* near-interface O vacancy in HfSiO4/Si(001), depth 7.4 Å in the amorphous HfSiO4 from interface 2, the bottom (001) face of Si against HfSiO4, site with 1 Hf + 1 Si neighbours: DFT-HSE06 (remark: one site in one model; shallow levels aren't counted; a lower structure may be missing) equilibrium trap charge state with E_F at E_v of Si 2 e, stable charge q with the Fermi energy at the bottom of the Si conduction band 0.00 e
* complex of a regular Si–Si bond and added N close to the Si(001)–SiO2 interface (structural model 2), located in Si, interface 1 at a distance of 1.9 Å: DFT-HSE06 (remark: one site in one model; shallow levels aren't counted; the defect moves or rebonds away from this site; its rebonding leaves an atom further out short of a bond) equilibrium trap charge state with E_F at E_v of Si 1 e, stable charge q with the Fermi energy at the bottom of the Si conduction band -1 e